Calculated properties

In_Al (site 1 of 2) in GaAl5P6 in P31m (1 in 15) was studied in DFT-HSE06, where its computed largest spacing between adjacent energy levels near the Fermi level equals 2.444 eV and its computed electronic gap between occupied and empty levels equals 2.444 eV.
MnCo4Ga3 in Pmmm was studied in DFT-r2SCAN (remark: doubtful), where its electronic density of states near the Fermi level (within about 0.4 eV) equals 0.457 states/eV per atom, its spin polarization around the Fermi energy equals 33.24 % and its maximum local spin moment equals 3.413 μ_B.